DFT results

* V_Si with 4 H atoms added, near the interface of Si4O5N2 on Si(001), 3.4 angstroms inside the silicon from interface 1: HSE06 (remark: one site in one model; a nearby site is lower; a lower state of another sort isn't counted; a broken-symmetry spin state; not checked against measurements) EB (positive = exothermic binding) from 4 atomic H, same charge 0 on both sides of the reaction 12.64 eV, energy released on binding 4 free H atoms, EF at mid-gap of Si 12.64 eV